| Formula | Symmetry | System | Theory | Remark | Ionization potential [eV] |
|---|---|---|---|---|---|
| Mo2SSe3 | P2/m | free-standing 2D crystal, number of layers: 2 | HSE06@PBE | - | 5.55 |
| HfSSe | P21/m | free-standing 2D crystal, number of layers: 2 | PBE+D3(BJ) | - | 5.76 |
| PtS2 | P-3m1 | free-standing 2D crystal, number of layers: 2 | hybrid DFT (HSE06) | - | 5.97 |
| MgGeSi2O6 | R3 | free-standing 2D crystal, number of layers: 2 | rev-vdW-DF2 | doubtful | 3.61 |